DFT results

Compound, Space group, System, Theory, Remark, Result
β-Ga2O3, -, "Co incorporated on the Ga sublattice, Ga site type: 6 × O at mean 2.00 Å, spin polarization 0 μB at q = 0 and 1 μB at q = -1, metastable minimum used for q = -1", HSE, "the spin is unsure; a lower electronic state was found; a real capture probably passes through an excited state; the host also self-traps holes; such barriers missed their lab check, and real ones can be far lower", "classical hole capture barrier at charge -1 from the configuration coordinate diagram 0.76 eV; Marcus hole-capture barrier, q = -1 0.72 eV"
2-atom rhenium cluster supported on β-Si3N4(10-10) bearing 4.5 NH2 and 4.5 NH per square nanometre, -, "lowest-energy isomer identified, without surface reaction", GGA-PBEsol, the same calculation in r2SCAN+rVV10 missed its lab check; may include a change of the surface itself; the flat form isn't level, energy per atom to break the cluster up completely into isolated adatoms on the surface 2.87 eV; dissociation energy for loss of one atom as an isolated adatom 5.75 eV; formation energy per metal atom (reference: bulk metal) 5.24 eV; average energy per atom needed to remove all atoms of the cluster from the surface to vacuum as free atoms 3.55 eV
amorphous In-Zn-O with In:Zn = 1:5, -, "O atom (bonded to 1 In and 3 Zn; 2.83 Å from the defect) at interstitial H (charge -1; as H on metal; nearest metals Zn at 1.7 Å, Zn at 1.7 Å, Zn at 2.9 Å, Zn at 3.1 Å and Zn at 3.2 Å)", LAK on r2SCAN geometries, such values missed their lab check; a learned potential made the glass; usually not the lowest form at this charge, ¹⁷O C_Q 1.80 MHz
zinc-blende GaP, F-43m, "P on Ga's site, charge +1, spin 1/2, about C3v symmetry, nucleus: P with 1 P at 2.25 Å and 3 Ga at 2.39 to 2.43 Å, 3.92 Å from the atom with the most spin, mean of 3 alike", PBEsol on HSE06 geometries, -, net spin within the atom's Voronoi cell 0.066 electrons
amorphous In-Ga-Zn oxide (In:Ga:Zn = 1:3:6), -, "Zn atom (bonded to 4 O; 2.37 Å from the defect) at interstitial H (charge +1; as a hydroxyl; nearest metals Zn at 2.4 Å, Zn at 2.4 Å, Zn at 2.5 Å, Ga at 2.6 Å and Zn at 2.6 Å)", LAK on r2SCAN geometries, such values missed their lab check; a learned potential made the glass, ⁶⁷Zn quadrupole coupling C_Q (eQV_zz/h) 26.7 MHz
surface reaction CCCHO_ads → CHCC_ads + O_ads on single-crystal Ir(100), -, -, harmonic transition-state theory on optB88-vdW//rev-vdW-DF2, the same calculation in rev-vdW-DF2 missed its lab check on barriers, "decadic logarithm of the forward rate coefficient in s⁻¹ at 200 °C 4.6; decadic logarithm of the forward rate coefficient in s⁻¹ at 300 °C 6.0; decadic logarithm of the forward rate coefficient in s⁻¹ at 400 °C 7.1; log10 of the site-normalized backward rate constant in s⁻¹ at unit coverages, 300 °C 8.2"
"hydroxylated wurtzite ZnO(0001), with 5.6 bridging OH per nm²", -, "Cl atom (bonded to 2 Zn of the surface) of reacted Cl2 (split into Cl (on Zn) and Cl (on O and Zn)), coverage 0.92 per nm²", r2SCAN+rVV10, the slab has an unscreened polarization field; other products may be lower, minimum adsorbate–substrate bond length d(Cl–Zn) 2.49 Å; maximum Cl–Zn bond distance to the substrate 2.50 Å; z coordinate relative to the highest non-hydrogen atom of the slab without adsorbate 0.7 Å
BeTe, F-43m, "under uniaxial tension along [100], all other stress components relaxed", GGA-PBEsol, the same calculation in r2SCAN missed its lab check; in r2SCAN an instability sets in before the peak, ideal tensile strength σ_ideal at the first Cauchy stress maximum 24.7 GPa
chlorinated monoclinic HfO2(-111) surface at a Cl coverage of 9.2 nm⁻², -, "ligand transfer Cl* + Htfac → tfac* + HCl (tfac = trifluoroacetylacetonate), which hands tfac to a top Hf atom (originally bonded to 4 O and 3 Cl), 1.31 nm² surface cell", RPBE//r2SCAN+rVV10, not checked against measurements; a far lower form of the product probably exists; includes the strain of a crowded layer, "E_rxn, isolated reactants to isolated products 1.28 eV; reaction energy before product desorption, relative to the separated reactants 1.38 eV; desorption energy of the product molecule -0.10 eV"
amorphous InGaZnO4 with a surface OH density of 6.9 nm⁻², -, "band of the bend of OH bonded to Ga (the lower in wavenumber of 2 such; one mode per cell) at the reacting site after the step O-GaMe2* + H2O → O-GaMe(OH)* + CH4 (earlier: GaMe3 binds at O-H and loses Me as CH4), cell area 1.2 nm²", rev-vdW-DF2, "not checked against measurements; one small patch, and a learned potential made the glass; the product may have lower forms", IR band intensity per simulation cell (electric field along the surface normal) 10 km/mol
rutile TiO2 with 2 In for Ti and 1 O vacancy in 24 formula units, -, "lowest arrangement found, stress-free, space group P1, the ideal rutile cell's axes a ≤ b", r2SCAN+rVV10, not checked against measurements; the rutile cell can't hold a distortion that may lower it; undoped rutile TiO2 comes out much too soft; includes local shifts around the defects, polar displacement parallel to a averaged over titanium sites 0.003 Å; average polar displacement of Ti along b 0.004 Å; mean Ti polar displacement ⟨uc⟩ 0.007 Å
α-quartz SiO2, -, "P incorporated on the Si sublattice paired with Mg incorporated on the Si sublattice, N↑ − N↓ equivalent to 1 μB at q = -2 and 0 μB at q = -3", DD-r2SCAN, one charge is never the lowest (negative U); the pair isn't bound at some charges; an unsure charge correction, charge-state transition level (3-/2-) referenced to the VBM 8.62 eV; charge-state transition level (3-/2-) under the CBM 1.96 eV
rhombohedral Bi2Se3, R-3m, Nb incorporated on the Bi sublattice, HSE, "spin-orbit coupling matters here, and is left out; less sure for a partly filled d or f shell; this method missed its lab check", charge-state transition level (+/2+) referenced to the VBM 0.62 eV; charge-state transition level (+/2+) under the CBM 0.22 eV
"bare diamond(100), with symmetric dimers (2×1)", -, "etch step NF3(g) → F (on 1 C) + NF2 (near the surface, with no covalent bond to it) (NF3 breaking its N-F bond), 1.01 nm² cell", transition-state theory on HSE06-D3(BJ)//r2SCAN+rVV10, not checked against measurements; r2SCAN+rVV10's magnetism here may be an artefact, common logarithm of the rate in s⁻¹ per empty site for crossing the barrier from the gas at 1 Torr and 25 °C -7.1; common logarithm of the rate in s⁻¹ per empty site for crossing the barrier from the gas at 1 Torr and 250 °C -2.9; common logarithm of the rate in s⁻¹ per empty site for crossing the barrier from the gas at 1 Torr and 600 °C -0.5; log10(k/s⁻¹) for barrier crossing from the adsorbed state at 25 °C 1.9
cubic Y2O3, Ia-3, "F on O's site next to Hf on Y's site, charge -2, spin 1, on the Y site with 6 O at a mean 2.28 Å, about C1 symmetry, nucleus: Y with 5 O at 2.23 to 2.38 Å, with the most spin", HSE, "hardly checked against measurements for such a metal; the orbital term is left out, and may be large; the isotropic part lacks core polarization", ⁸⁹Y HFC principal value (smallest in magnitude) -19.2 MHz; intermediate-magnitude principal value of the ⁸⁹Y hyperfine tensor -21.3 MHz; ⁸⁹Y HFC principal value (largest in magnitude) -26.0 MHz
gas-phase abstraction Mo((CH3)3CN)2Cl2 + OH → Mo(CH3C(CH2)(CH3)N)((CH3)3CN)Cl2 + H2O, -, -, PW6B95-D3(BJ)//ωB97X-D3(BJ), "the same calculation in ωB97M-V missed its lab check on transition metals' reaction enthalpies; a species has a lower, rearranged form", ΔHr(T = 298 K) -61.1 kJ mol⁻¹
Zn substituted for Cu at the (211) twin boundary of the θ phase CuAl2, -, GB solute coverage = 2.71 atoms nm⁻², LAK + Landauer transport, the same calculation in r2SCAN missed its lab check on pure metals' clean boundaries; may include another fault beside the boundary; may not be converged, excess specific resistance relative to the clean boundary 0.018 fΩ m²; RA 0.966 fΩ m²; average electron reflection coefficient 47.4 %; Landauer–Büttiker conductance per unit area 0.4905 ×10¹⁵ S/m²
the aqueous oxidation of the Ge-Si bond of Ge(OH)F2-SiH3 (a cluster model of SiGe) by HO2⁻, -, "3 further explicit waters, etchant at 1 mol/L, multistep oxidation", ωB97M-V/SMD//B3LYP-D4, "this method missed its lab check; no saddle was found, so a constrained structure stands in for it", "electronic energy of the second transition state relative to the separated reactants (Si-O forms, Ge-Si breaks and Ge-O breaks) -49.4 kJ/mol"
A-type La2O3, -, "Y incorporated on the La sublattice paired with Hf incorporated on the La sublattice, lowest-energy configuration for each charge state", HSE, not checked against measurements, "lowest principal value of the force dipole tensor at defect charge q = -1, Fermi level at the top of the valence band (positive when it dilates the crystal) -6.4 eV; median eigenvalue of Pij for q = -1 and EF = Ev (positive = lattice expansion) -0.2 eV; maximum eigenvalue of the elastic dipole tensor Pij for q = -1 and EF = E_VBM (positive = expansive) 2.4 eV"
amorphous ZrSiO4, -, "one Ne atom, at one cell's bottleneck, in a ring of 2 Zr, 3 Si and 5 O atoms, centred 1.86 Å from the nearest atom of the undisturbed glass, closest contact Ne to O 2.29 Å, at the transition state", r2SCAN+rVV10, a learned potential made the glass, net Bader charge of the neon atom -0.04 e; max. atomic displ. (host atoms) 0.48 Å; glass strain energy 0.49 eV
alpha-Al2O3, R-3c, "F on O's site next to N on O's site, charge +1, spin 1/2, about C1 symmetry", PBEsol on HSE06 geometries, -, total spin population on the Al atoms 0.04 electrons; total spin population on the F atoms 0.00 electrons; total spin population on the N atoms 0.74 electrons; total spin population on the O atoms 0.23 electrons
Si, -, "N at an interstitial site paired with substitutional As, N↑ − N↓ equivalent to 1 μB at q = +1 and 0 μB at q = 0", DD-r2SCAN, one charge is never the lowest (negative U); from an extrapolated curve; such values missed their lab check, "ΔE_rel at q = +1, initial geometry q = 0 0.29 eV; dimensionless Huang–Rhys coupling constant S for the defect relaxing in charge state +1 from its charge 0 geometry 16"
"hydroxylated monoclinic ZrO2(-111), with 4.5 bridging OH per nm²", -, "N atom (bonded to 2 H and C, and to Zr of the surface; donating an H bond to O) of intact adsorbed (3-aminopropyl)triethoxysilane, coverage 0.75 per nm²", HSE06 ΔSCF on r2SCAN+rVV10 geometries, not checked against measurements; a bond of the surface opens, core-level N 1s binding-energy shift (relative to N bonded to 2 H and C in gaseous APTES) -0.45 eV
amorphous In-Zn oxide (In:Zn = 2:1), -, "In atom (bonded to 5 O and 1 H; to 5 O without the defect; 2.04 Å from the defect) at an O vacancy holding one H (charge -1; as H on metal; the missing O was bonded to 4 In; nearest metals In at 1.7 Å, In at 2.4 Å, In at 2.5 Å, In at 2.5 Å and Zn at 2.8 Å)", r²SCAN, "such values missed their lab check, which had only other elements; a learned potential made the glass; it may ionize in a larger cell; metals trap two of the electrons, and in HSE06 such forms are almost never as stable as charge +1; includes a lasting rearrangement of the glass", QCC C_Q for In-115 307 MHz; electric-field-gradient (EFG) asymmetry η 0.42